Computed values

Compound & Case & Method & Remark & Result \\
\hline
Q³ α-cristobalite SiO2(101) surface (4.9 SiOH nm⁻²) & band of the rock of CH3 bonded to Si (mixed with the antisymmetric Si-C stretch of CH3 bonded to Si; the 2nd highest in wavenumber of 3 such; 2 modes per cell) at the reacting site before the step O-SiMe3* + AlMe3 → O-AlMe2* + SiMe4 (earlier: SiMe3(NMe2) binds at O-H and loses NMe2 as HNMe2), computational cell 1.6 nm² in area & rev-vdW-DF2 & not checked against measurements & IR band intensity per simulation cell (electric field along the surface normal) 0.3 km/mol \\
bare Mo(110) & band of the rock of CH3 bonded to three Mo (the higher in wavenumber of 2 such; one mode per cell) at the reacting site before the step Me* → CH2* + H* (earlier: Me is adsorbed alone), 1.1 nm² cell & r2SCAN+rVV10 & not checked against measurements & IR band intensity per simulation cell (electric field along the surface normal) 0.0 km/mol \\
amorphous InGaZnO4 surface with 6.9 OH groups per nm² & band of the bend of OH bonded to Ga and In (the 2nd highest in wavenumber of 3 such; one mode per cell) at the reacting site before the step O-H* + O-AlMe2* → (O)2AlMe* + CH4 (earlier: AlMe3 monomer binds at O-H and loses Me as CH4), computational cell 1.2 nm² in area & DFT-PBEsol & not checked against measurements; one small patch, and a learned potential made the glass; rough, from few k-points & infrared intensity per cell, sum of the two in-plane polarizations 130 km/mol \\
amorphous HfO2 with 6.7 OH per nm² & band of the rock of CH3 bonded to Si (the 3rd highest in wavenumber of 3 such; one mode per cell) at the reacting site after the step O-H* + SiMe3(NMe2) → O-SiMe3* + HNMe2, 1.2 nm² cell & rev-vdW-DF2 & not checked against measurements; one small patch, and a learned potential made the glass; the product may have lower forms & IR band intensity per simulation cell (electric field along the surface normal) 0.0 km/mol \\